Crystal  Space group  Functional  Result
monoclinic ZnFe4C  C2/c, monoclinic  DFT-r2SCAN  electric field gradient Vzz at Zn 2.29 ×10²¹ V/m²; electric field gradient asymmetry η at the zinc nucleus 0.46; absolute value of the nuclear quadrupole coupling constant of zinc 6.76 MHz; maximum zinc nuclear quadrupole resonance (NQR) frequency 1.95 MHz; electric field gradient Vzz at C 0.39 ×10²¹ V/m²; electric field gradient asymmetry η at the carbon nucleus 0.67
orthorhombic YSeBr  Pmmn, orthorhombic  r²SCAN+rVV10  electric field gradient Vzz at Y -1.51 ×10²¹ V/m²; electric field gradient asymmetry η at the yttrium nucleus 0.50; electric field gradient Vzz at Se 2.22 ×10²¹ V/m²; electric field gradient asymmetry η at the selenium nucleus 0.39; electric field gradient Vzz at Br -9.05 ×10²¹ V/m²; electric field gradient asymmetry η at the bromine nucleus 0.35
ZrTi6Ge4  R-3m  DFT-r2SCAN  electric field gradient Vzz at Zr -8.48 ×10²¹ V/m²; electric field gradient asymmetry η at the zirconium nucleus 0.00; absolute value of the nuclear quadrupole coupling constant of zirconium 36.1 MHz; maximum zirconium nuclear quadrupole resonance (NQR) frequency 10.8 MHz; electric field gradient Vzz at Ti -3.24 ×10²¹ V/m²; electric field gradient asymmetry η at the titanium nucleus 0.44
hexagonal Pt2SrBa  P-6m2, hexagonal  DFT-r2SCAN  electric field gradient Vzz at Ba 10.8 ×10²¹ V/m²; electric field gradient asymmetry η at the barium nucleus 0.00; absolute value of the nuclear quadrupole coupling constant of barium 61.9 MHz; maximum barium nuclear quadrupole resonance (NQR) frequency 30.9 MHz; electric field gradient Vzz at Sr 6.61 ×10²¹ V/m²; electric field gradient asymmetry η at the strontium nucleus 0.00